DFT (r2SCAN) run on trigonal RuCu5Al4 [P3m1] finished: magnetization M = 0.1 μB per atom
PBEsol+DMFT run on trigonal Ta2Cr3C2N3 [P3m1], -1.5% biaxial strain in the (0001) plane finished: highest long-lived on-site d-electron moment in the paramagnetic (PM) phase = 0.286 μ_B, max. instantaneous d moment = 1.905 μ_B, quasi-particle mass in units of the bare band mass = 1.257